First-principles data

RPBE ΔSCF on r2SCAN+rVV10 geometries run on (2×2) phase of fcc-site O on Ir(111) at 1/4 ML coverage, I atom (bonded to Hf, and to 3 Ir of the surface) of intact adsorbed HfI4, adsorbed at a surface density of 0.98 × 10¹⁴ per cm² (remark: not checked against measurements; partly dissociated, with a bond stretched by over 18%; at best metastable, as a reacted form is lower; a bond of the surface opens) finished: I 3d5/2 binding energy shift relative to I bonded to Hf in gas-phase HfI₄ (work function of the adsorbate-free surface added) = -1.00 eV